First-principles data

Q: What does BEEF-vdW give for Ag2CuPO4 (P1) (-0.8% uniaxial strain along [001])?
A: The hole effective mass mh* harmonically averaged over directions is 2.656 m_e.